DFT results

When B2LaO6Sc (space group R-3, #148) is calculated with DFT-r2SCAN, the calculated Kane parameter Ep for the transition across the lowest direct bandgap is 0.25 eV. Experimentally, O3Y2 (Ia-3) has a shear modulus of 67 GPa and a Young's modulus of 173 GPa (polycrystal, 293 K). We ran DFT-r2SCAN on cubic O3Y2 (space group Ia-3, #206) and found that its G-modulus is 66 GPa and its Young's modulus E is 173 GPa. We ran DFT-r2SCAN on Hf2S3 (space group C2/m, #12) and found that its signed spin polarisation of the current (majority +, minority −) is 0.00 %, its ħω_p (minimum over directions) is 3.26 eV, its ωp (maximum over directions) is 4.66 eV, its ρλ product is 17.2 10⁻¹⁶ Ω m², its resistivity times electron mean free path along the axis where the product is smallest is 14.5 10⁻¹⁶ Ω m² and its worst-axis ρλ product is 24.5 10⁻¹⁶ Ω m². When La2Te (space group Pnma, #62) (wavelength: 633, thickness: 10) is calculated with r2SCAN+rVV10, the minimum principal-axis plasma energy ħω_p,min is 1.39 eV, the plasma frequency anisotropy ωp,mid/ωp,max along the principal axes is 0.91, the reflectance (633 nm) is 60 %, the −ε1/ε2 at 633 nm is 0.54, the CIELAB lightness is 79 and the red–green coordinate a* is -3.